Simulation summary

Crystal  Symmetry  System  Theory  Remark  Surface energy [J/m²]
SrZnO₂(102) surface  Pnma, #62  -  r²SCAN  -  1.17
SrAg₂SiS₄(001) surface  I222, #23  -  r2SCAN+rVV10  -  0.56
MgZn2SnPN5  P21  (101) surface  r2SCAN+rVV10  may be polar  1.78
La₅Si₃(0001) surface  P6₃/mcm, #193  -  r²SCAN  -  0.80
Sc₃Hf₄Co₄Cu₃Sn₃Sb₄(100) surface  Imm2, #44  spin-unpolarized  r²SCAN  -  1.76
KNa₂BiTe₃(100) surface  P2₁3, #198  -  r2SCAN+rVV10  -  0.30
Zn₇Sn(SH)₈Cl₈(110) surface  P1, #1  -  r²SCAN  -  0.19
V₃Re₄N₅(0001) surface  P-6m2, #187  -  r²SCAN  -  1.27